| Formula | Space group | System | measured | Functional | Remark | Result |
|---|---|---|---|---|---|---|
| Hf-Rh-Ni-Zn compound HfRhNiZn | No. 119 | (100) face, 10.1 Å thick film | - | r2SCAN | - | theoretical band gap 0.00 eV |
| Sr2CoO2Cl2 | No. 139 | Fe replacing Co (Fe_Co), substitution level 1/5 | - | r2SCAN | - | net spin moment of the cell 14.9 μB; largest spin moment on one atom 3.520 μB |
| Mo3SnS6Se2 | No. 156 | neutral Se-on-Mo antisite defect (Se_Mo) (site 1 of 3), 36-atom simulation cell, with respect to the elemental phases | - | HSE06 | doubtful: it includes the strain energy of another functional's geometry | formation energy 5.61 eV |
| Co3PdNi | Cmcm | - | - | MACE-MPA-0 (machine-learned potential) | - | shear modulus (Hill average) 63.96 GPa; Young's modulus (Hill average) 172.1 GPa; Poisson's ratio (Hill average) 0.346; longitudinal speed of sound in a polycrystal 5.356 km/s; transverse speed of sound in a polycrystal 2.601 km/s; elastic Debye temperature 379.9 K |
| Na7Ag5Sb4O16 | No. 3 | - | - | HSE06 | - | theoretical band gap 1.98 eV |
| KRbReBr6 | F-43m | - | - | r²SCAN+SOC | not the ground state | magnetic moment 0.33 μB/atom |
| Ta-Co compound Ta2Co | No. 140 | Ti replacing Ta (Ti_Ta), substitution level 1/16 | - | HSE06 | - | density of states within about 0.4 eV of the Fermi level 0.648 states/eV per atom |
| Al8C3N4 | No. 166 | Be replacing Al (Be_Al) (next to 3 C), substitution level 1/24 | - | r2SCAN | - | density of states within about 0.4 eV of the Fermi level 0.108 states/eV per atom |
| Fe-Co-Ni compound FeCo4Ni2 | No. 160 | (11-20) face, 6.1 Å thick film | - | LDA | - | work function 4.30 eV |
| Hf3Cu4Si2 (hafnium copper silicide) | No. 189 | - | - | HSE06 | - | theoretical band gap 0.00 eV |
| CuZnAs (copper zinc arsenide) | No. 186 | - | - | r2SCAN | - | formation energy -0.11 eV/atom |
| CoPt | P-3m1 | - | CoPt (P4/mmm): density = 15.5 g/cm³ (permanent magnet grade) | PBEsol | - | lattice constant a 2.661 Å; lattice constant c 8.540 Å; density 16.11 g/cm³; mean distance to the nearest neighbour 2.505 Å; shortest distance between two atoms 2.397 Å |
| Ti5Si (titanium silicide) | No. 155 | (10-10) face, 8.6 Å thick film | - | LDA | doubtful: it includes the strain energy of another functional's geometry | surface energy 2.34 J/m2 |
| Ba-Sr-Zn compound Ba2Sr2Zn | No. 139 | (110) face, 8.7 Å thick film | - | PBEsol | - | density of states within about 0.2 eV of the Fermi level 1.365 states/eV per atom |
| Pd-Au-Ag-In compound Pd2AuAg2In2 | No. 12 | neutral Pd-on-Au antisite defect (Pd_Au), 28-atom supercell | - | HSE06 | - | density of states within about 0.4 eV of the Fermi level 0.270 states/eV per atom |
| InGa3Al2As6 (indium gallium aluminum arsenide) | No. 5 | (100) face, 12.1 Å thick film | - | HSE06 | - | surface energy 0.73 J/m2 |
| BiAlO3 (bismuth aluminum oxide) | - | (100) thin film, ≈8-Å-thick layer with the outermost Bi substituted by Sc, indices in the ordered crystal's lattice basis | - | PBEsol | - | ionization potential 5.96 eV |
| InGa5P4As2 | No. 21 | - | - | vdW-DF2 | - | theoretical widest gap near the Fermi level 0.844 eV; theoretical gap between filled and empty levels 0.844 eV |
| ordered MgBr0.5I1.5 | No. 6 | ultrathin sheet, thickness of 3 layers | - | r²SCAN+rVV10 | - | electron effective mass 0.42 m_e |
| CaF2 | Fm-3m | (311) surface, 6.5 Å film | CaF2 (Fm-3m): surface energy = 0.45 J/m² (experimental) | r²SCAN+D4 | - | surface energy 1.09 J/m2 |
| Pt3Ni3Ge2Si4 | No. 25 | Ga replacing Si (Ga_Si) (site 3 of 4), substitution level 1/16 | - | PBEsol | - | lattice constant a 3.280 Å; lattice constant b 3.345 Å; lattice constant c 14.73 Å; mean distance from the doped site to its 6 nearest neighbours 2.511 Å; change in volume per atom 0.266 % |
| Ca-Zn-In compound Ca4Zn3In | No. 139 | - | - | PET-OMat-S (machine-learned potential) | - | volume 26.1 Å³/atom |
| FeBiO4 (iron bismuth oxide) | No. 109 | (110) face, 7.3 Å thick film | - | PBEsol | - | largest spin moment on one atom 2.200 μB; density of states within about 0.2 eV of the Fermi level 0.341 states/eV per atom; spin polarisation near the Fermi level 60.85 % |
| Fe-Co compound FeCo7 | No. 187 | - | - | PBEsol | doubtful: a reported test of magnetic order or of stability may not show what is said of it | magnetic moment 1.64 μB/atom |
| MgAs2O6 (11-20) | No. 162 | 9.6 Å thick film | - | LDA | doubtful: it includes the strain energy of another functional's geometry | surface energy 1.71 J/m2 |
| Co-Cu-Al compound CoCu4Al5 | No. 12 | (100) face, 20.0 Å thick film | - | PBEsol | - | work function 4.21 eV |
| VFe4AlSi2 | R-3m | Ta substituting for V, 1 in 4 | - | PBEsol | - | substitution energy 0.55 eV |
| Co-Pt-Ni-Al compound CoPtNi2Al4 | No. 99 | (110) face, 4.1 Å thick film | - | PBEsol | - | surface energy 1.89 J/m2 |
| Hf-Co-Ga compound Hf2Co4Ga3 | No. 12 | (010) face, 8.6 Å thick film | - | HSE06 | - | magnetic moment 0.56 μB/atom |
| AgAuCuSn | P3m1 | (11-20) surface, 6.3 Å film | - | PBEsol | - | theoretical band gap 0.00 eV |
| La-Pt-Cu-Al compound La2PtCu3Al4 | No. 21 | - | - | r2SCAN | - | density of states within about 0.4 eV of the Fermi level 0.601 states/eV per atom |
| InAl3P2As2 (11-20) | No. 160 | 4.0 Å thick film | - | HSE12+SOC | - | theoretical smallest direct gap 3.097 eV |